Calculated properties

intermetallic AgAl3 (space group C2/m), neutral vacancy on the aluminum sublattice (VAl) (next to 3 Ag and 9 Al), silver-rich, 36 atoms/cell
functional: MACE-MPA-0 (machine-learned potential)
ΔEf: 0.38 eV

yttrium orthoaluminate (YAlO3) (space group R-3c)
functional: PBEsol
lattice parameter a: 5.256 Å
length of lattice vector c: 12.60 Å
density: 5.418 g/cm³
mean distance to the closest neighbouring atom: 1.956 Å
mean separation ⟨d⟩ between yttrium and its 3 closest neighbors: 2.229 Å
observed: YAlO3 (orthorhombic perovskite, Pnma): density = 5.35 g/cm³

aluminum nitride (AlN), thin (001)-oriented layer, ≈8 Å thick, Al → In substitution at the outermost Al sites
functional: rSCAN
electron affinity: 1.59 eV

Zr6C2PN (space group R3)
functional: PBE
density of states N(E) averaged over approximately EF ± 0.4 eV: 0.622 states/eV per atom
energy relative to the composition-weighted average of Zr3CN and Zr3CP in their R3c forms: 14.36 meV/atom

GeIn2Te4, 2D form
functional: r2SCAN
lattice parameter a: 4.255 Å
thickness between the outermost atoms: 10.36 Å

intermetallic PdAuSn8 (space group C222)
functional: LDA
remark: doubtful: it includes the strain energy of another functional's geometry
formation enthalpy: -0.20 eV/atom

TlScRbCsCl6 (space group F-43m)
functional: PBEsol
density: 3.485 g/cm³
mean distance to the closest neighbouring atom: 2.797 Å
lattice parameter a: 10.90 Å
mean separation ⟨d⟩ between cesium and its 12 closest neighbors: 3.864 Å
mean separation ⟨d⟩ between rubidium and its 12 closest neighbors: 3.864 Å

intermetallic TaCu (space group R-3m)
functional: PBE
density of states N(E) averaged over approximately EF ± 0.4 eV: 0.741 states/eV per atom